r2SCAN predicts that monoclinic Li4MgZr3N6 (Cm) has a shear modulus of elasticity of 106 GPa and an E-modulus of 257 GPa. r2SCAN gives Mn2Fe5OF2 (P2/m) (elements: metals) a minimum anti-site pair energy of -2.34 eV. r2SCAN+rVV10 predicts that monoclinic ZnIn2SiP4 (Pc) has a magnetic moment of 0.00 μ_B/atom. r2SCAN predicts that cubic Ni6TlInN2 (Fm-3m) has a formation enthalpy of -0.04 eV atom⁻¹. r2SCAN gives monoclinic ZrNb2O7 (C2/c) a mass per unit volume of 5.21 g cm⁻³, a ΔE vs. competing phases of 18 meV atom⁻¹ and an E_coh of 6.97 eV atom⁻¹. LDA predicts that orthorhombic Y2PdN(001) (Cmcm) has a workfunction of 3.23 eV. r2SCAN+rVV10 gives tetragonal Ag2ZnBe3Al2Te8 (P-4) a formation enthalpy of -0.41 eV atom⁻¹. r2SCAN gives triclinic Ag7(SeO3)4 (P1) a magnetic moment of 0.00 μ_B/atom.